First-principles data

crystal	space group	system	functional	mean atomic volume [Å³ per atom]
Sn4CoLa	Cmcm	-	SG4	23
ordered BiSbS0.5Te2.5	P2/m	-	HSE06+D3	32
NiCs2TeO6	P-3m1	pressurized to 16 GPa	GGA-PBEsol	14
Mo2Ta2CN3	P3m1	-	PET-MAD-S 1.6 (machine-learned potential)	11